Calculated properties

Calculations on MoCo<sub>3</sub>GeSi<sub>3</sub> (R3, rhombohedral) with PET-OMat-S (machine-learned potential) yield a V/N of 12.5 A^3/atom. With DFT-LDA, we obtain for Mn<sub>4</sub>Ni<sub>3</sub>Pd (Im-3m, cubic) (at 4 GPa) a total magnetic moment per atom of 0.00 μB/atom. Calculations on HfTi<sub>2</sub>MoN<sub>4</sub> (P3m1, trigonal) with DFT (PBE) yield a density of states N(E) averaged over approximately E<sub>F</sub> ± 0.2 eV of 0.591 states/eV per atom. With DFT (PBEsol), we obtain for Zr<sub>4</sub>GaAlC<sub>2</sub> (P-6m2, hexagonal) an E<sub>f</sub> of -0.76 eV/atom. Calculations on PtAg3 (P2/m) with DFT (PBE) yield a ρ of 12.51 g/cm^3, an avg. NN distance r<sub>NN</sub> of 2.810 Å, a lattice parameter a of 2.816 Å, a lattice parameter b of 4.789 Å, a unit cell dimension c of 5.121 Å and a conventional-cell β of 94.21 degrees. With AM05, we obtain for KCoO<sub>4</sub> (I4<sub>1</sub>/a, tetragonal) a total magnetic moment per atom of 0.33 μB/atom. With DFT (PBEsol), we obtain for Ti2MnFe (P4/mmm) a total magnetic moment per atom of 0.13 μB/atom. Calculations on Sr2ZrNbO6 (P4/mmm) with DFT-LDA yield a V/N of 13.2 A^3/atom. With MACE-MPA-0 (machine-learned potential), we obtain for GaAlAsSb (R3m) a V/N of 26.8 A^3/atom. Calculations on rutile ruthenia with LAK yield a DOS(E<sub>F</sub>) of 0.450 states/eV per atom. Calculations on CdSnS<sub>2</sub> (P4mm, tetragonal) (at 1 GPa) with rev-vdW-DF2 yield a density of states N(E) averaged over approximately E<sub>F</sub> ± 0.2 eV of 0.183 states/eV per atom and an average electron speed at the Fermi level of 3.914 10⁵ m/s. With LDA (VWN), we obtain for HgBe3S2Se2 (Pmm2) (+2% biaxial strain in the (010) plane) a calculated electronic band gap of 1.29 eV.